Computed values

| Formula | Space group | System | Method | Remark | Highest-frequency Γ mode without LO–TO splitting [cm-1] |
|---|---|---|---|---|---|
| BeZnSe₂ | P4̄m2, No. 115 | - | DFT-LDA | without LO-TO splitting | 526 |
| GeSiC2 | P-4m2 | +2.4% biaxial strain in the (001) plane | DFT (PBEsol) | without LO-TO splitting | 741 |
| hcp gold | P6₃/mmc, No. 194 | - | EAM (force field) | without LO-TO splitting | 128 |
| Ca2ZnAl | Cmcm | - | DFT (PBEsol) | without LO-TO splitting | 308 |